Computed values

Q: What does r²SCAN give for Ta2V4C3As3 in C2/c?
A: The arsenic 4s band centre (filled states only, Fermi level at zero) is -12.02 eV, the per-atom electron population of the occupied As(4p) states is 3.7 and the arsenic 4p band centre (filled states only, Fermi level at zero) is -4.24 eV.

Task: estimate the r²SCAN+rVV10 result for CeSb in P4/mmm.
Answer: antimony 5p band centre (filled states only, Fermi level at zero) -2.67 eV

Task: estimate the r²SCAN+U+rVV10 result for Tl3Mn2I8 in C2/m.
Answer: iodine 5p band centre (filled states only, Fermi level at zero) -1.74 eV

Q: What does r²SCAN+rVV10 give for La4BiTeS2 in Imma?
A: The sulfur 3p band centre (filled states only, Fermi level at zero) is -4.66 eV.

Task: estimate the r²SCAN+rVV10 result for Ag2SbTe2Se in Cmc21.
Answer: tellurium 5s band centre (filled states only, Fermi level at zero) -11.03 eV, per-atom electron population of the occupied Te(5p) states 4.4, tellurium 5p band centre (filled states only, Fermi level at zero) -2.44 eV, per-atom electron population of the occupied Se(4p) states 4.6 and selenium 4p band centre (filled states only, Fermi level at zero) -2.56 eV

Task: estimate the r²SCAN result for YSc2GaC in P4/mmm.
Answer: gallium 4p band centre (filled states only, Fermi level at zero) -1.23 eV, per-atom electron population of the occupied C(2p) states 3.5 and carbon 2p band centre (filled states only, Fermi level at zero) -2.29 eV

Task: estimate the r²SCAN+rVV10 result for Y6BiAs2Te3 in C2/m.
Answer: arsenic 4s band centre (filled states only, Fermi level at zero) -11.45 eV, per-atom electron population of the occupied As(4p) states 3.9, arsenic 4p band centre (filled states only, Fermi level at zero) -3.40 eV, per-atom electron population of the occupied Te(5s) states 1.6, tellurium 5s band centre (filled states only, Fermi level at zero) -12.51 eV and per-atom electron population of the occupied Te(5p) states 4.6

Task: estimate the r²SCAN result for Ag2AuSiS4 in I-42m.
Answer: sulfur 3p band centre (filled states only, Fermi level at zero) -3.51 eV

Q: What does r²SCAN+rVV10 give for La6SbAs2S3 in C2/m?
A: The sulfur 3p band centre (filled states only, Fermi level at zero) is -4.47 eV.

Task: estimate the r²SCAN result for YbCo5P3 in Pnma.
Answer: phosphorus 3p band centre (filled states only, Fermi level at zero) -5.35 eV

Q: What does r²SCAN give for Y4GeCBi in Cmcm?
A: The carbon 2p band centre (filled states only, Fermi level at zero) is -2.76 eV, the per-atom electron population of the occupied Bi(6s) states is 1.6, the bismuth 6s band centre (filled states only, Fermi level at zero) is -11.78 eV, the per-atom electron population of the occupied Bi(6p) states is 3.8 and the bismuth 6p band centre (filled states only, Fermi level at zero) is -3.33 eV.

Task: estimate the r²SCAN+rVV10 result for SrSnSb2 in I4/mcm.
Answer: antimony 5p band centre (filled states only, Fermi level at zero) -2.16 eV

Task: estimate the r²SCAN+rVV10 result for Ag4Sn2Se5 in R-3m.
Answer: selenium 4p band centre (filled states only, Fermi level at zero) -3.09 eV

Task: estimate the r²SCAN+rVV10 result for Y4BiPTe2 in P2/m.
Answer: phosphorus 3p band centre (filled states only, Fermi level at zero) -3.42 eV, per-atom electron population of the occupied Te(5s) states 1.6, tellurium 5s band centre (filled states only, Fermi level at zero) -12.43 eV, per-atom electron population of the occupied Te(5p) states 4.6 and tellurium 5p band centre (filled states only, Fermi level at zero) -4.09 eV

Task: estimate the r²SCAN+rVV10 result for CsYbS2 in R-3m.
Answer: sulfur 3p band centre (filled states only, Fermi level at zero) -1.67 eV

Q: What does r²SCAN+rVV10 give for RbNiNpSe3 in P21/m?
A: The neptunium 5f band centre (filled states only, Fermi level at zero) is -0.75 eV, the per-atom electron population of the occupied Se(4p) states is 4.7 and the selenium 4p band centre (filled states only, Fermi level at zero) is -2.86 eV.

Task: estimate the r²SCAN+rVV10 result for Mg2InSb2 in P-3m1.
Answer: antimony 5p band centre (filled states only, Fermi level at zero) -2.36 eV

Q: What does r²SCAN+rVV10 give for Ba2AlSbAs in P21/m?
A: The antimony 5p band centre (filled states only, Fermi level at zero) is -2.80 eV, the per-atom electron population of the occupied As(4s) states is 1.7, the arsenic 4s band centre (filled states only, Fermi level at zero) is -10.58 eV, the per-atom electron population of the occupied As(4p) states is 4.6 and the arsenic 4p band centre (filled states only, Fermi level at zero) is -2.38 eV.

Q: What does r²SCAN give for lacunar spinel GaTi4S8?
A: The sulfur 3p band centre (filled states only, Fermi level at zero) is -3.80 eV.

Q: What does r²SCAN+rVV10 give for InZr3Te6 in P21/m?
A: The tellurium 5s band centre (filled states only, Fermi level at zero) is -11.38 eV, the per-atom electron population of the occupied Te(5p) states is 4.4 and the tellurium 5p band centre (filled states only, Fermi level at zero) is -2.98 eV.

Q: What does r²SCAN+rVV10 give for In6GaBi2 in Amm2?
A: The gallium 4p band centre (filled states only, Fermi level at zero) is -3.71 eV, the per-atom electron population of the occupied Bi(6s) states is 1.7, the bismuth 6s band centre (filled states only, Fermi level at zero) is -10.76 eV, the per-atom electron population of the occupied Bi(6p) states is 3.1 and the bismuth 6p band centre (filled states only, Fermi level at zero) is -2.84 eV.

Q: What does r²SCAN+rVV10 give for Ba2GeTeSe5 in Cmc21?
A: The tellurium 5s band centre (filled states only, Fermi level at zero) is -11.75 eV, the per-atom electron population of the occupied Te(5p) states is 3.5, the per-atom electron population of the occupied Se(4p) states is 4.8 and the selenium 4p band centre (filled states only, Fermi level at zero) is -2.67 eV.

Task: estimate the r²SCAN+rVV10 result for TiSbSe3 in Pnma.
Answer: selenium 4p band centre (filled states only, Fermi level at zero) -3.55 eV

Q: What does r²SCAN+rVV10 give for Ba2SbSe3 in Immm?
A: The selenium 4p band centre (filled states only, Fermi level at zero) is -2.37 eV.